amorphous In-Ga-Zn-O (In:Ga:Zn = 2:3:1), In atom (bonded to 6 O; 3.57 Å from the defect) at an O vacancy (charge +2; the missing O was bonded to 1 In and 2 Ga; nearest metals Ga at 1.9 Å, In at 2.0 Å, Ga at 2.2 Å, In at 2.9 Å and Ga at 3.6 Å) by HSE06 on r2SCAN geometries (remark: such values missed their lab check, which had only other elements; a learned potential made the glass; includes a lasting rearrangement of the glass) → ¹¹⁵In quadrupole coupling C_Q (eQV_zz/h) 46 MHz